Simulation summary

crystal & case & theory & remark & smallest eigenvalue of the static dielectric tensor & second-largest principal static dielectric constant & highest principal value of the static permittivity tensor \\
\hline
perovskite KNbO3 & (110) film at +2% biaxial strain, space group Cm, pseudocubic axes a ≤ b, single domain at 0 K and fixed strain & r2SCAN+rVV10 with PBEsol's Born charges and ε∞ & this method missed its lab check; functionals disagree over twofold along one direction; functionals give different space groups; the cell is polar, so this may be a frozen ferroelectric's response; one mode may be slightly unstable & 17.7 & 37.4 & 41.4 \\
CaTiO3 in the perovskite structure with 2 Bi and 2 Sc substituting for Ca and Ti, respectively, per 8 f.u. & one quasi-random cell, stress-free, space group P1, pseudocubic axes a ≤ b ≤ c, single domain at 0 K and fixed strain & DFT-LDA & the same calculation in r2SCAN+rVV10 missed its lab check; the perovskite cell's tilts and polarity may come from its cation order; the cell is polar, so this may be a frozen ferroelectric's response; r2SCAN+rVV10 overestimates undoped CaTiO3's permittivity & 75.2 & 94.4 & 127 \\
perovskite CaTiO3 with 1 Bi for Ca and 1 Na for Ca in 8 formula units & lowest arrangement found, stress-free, space group Pm, pseudocubic axes a ≤ b ≤ c, single domain at 0 K and fixed strain & r2SCAN+rVV10 with PBEsol's Born charges and ε∞ & this method missed its lab check; the perovskite cell's tilts and polarity may come from its cation order; the cell is polar, so this may be a frozen ferroelectric's response; r2SCAN+rVV10 overestimates undoped CaTiO3's permittivity & 116 & 305 & 330 \\
C-doped BaZrO3 perovskite (1 C replacing Zr per 8 f.u.) & stress-free, space group Cm, pseudocubic axes a ≤ b ≤ c, single domain at 0 K and fixed strain & DFT-LDA & the same calculation in r2SCAN+rVV10 missed its lab check; the cell is polar, so this may be a frozen ferroelectric's response & 33.9 & 36.5 & 40.2 \\